diffusion of the Si self-interstitial along the (103)[010] symmetric tilt grain boundary in C11b MoSi2 by RPBE (remark: not checked against measurements) -> E_segr vs the same defect in bulk MoSi2 (<0 = bound) -0.78 eV